Calculations on the reaction O-[C6H11]* + MoCl5 → O-MoCl4* + [C6H11]Cl at a full inhibitor layer of 3-hexyne (bound by hexyne + H* → C6H11*; 2.5 per nm²) on amorphous HfO2 with 6.7 OH per nm² (1.19 nm² cell, gas at 10 Pa) with transition-state theory on r2SCAN+rVV10 (remark: not checked against measurements; an unconfirmed saddle; one patch of a glass that a learned potential made; the adsorbed precursor is ionized, so this holds only at about one per cell; the separated products may be too high; with estimated vibrations) yield a log10 of the site-normalized net reaction rate in s⁻¹ at 250 °C, with competing channels neglected of -6.5, a log10 of the site-normalized net reaction rate in s⁻¹ at 400 °C, with competing channels neglected of -5.3 and a log10 of the site-normalized net reaction rate in s⁻¹ at 550 °C, with competing channels neglected of -4.4. Calculations on the TaClBr2⁻ + Cl dissociation channel of electron attachment to an isolated TaCl2Br2 molecule with CCSD(T)//ωB97X-D3(BJ) (remark: not checked against measurements) yield a thermochemical threshold at 0 K of 2.80 eV.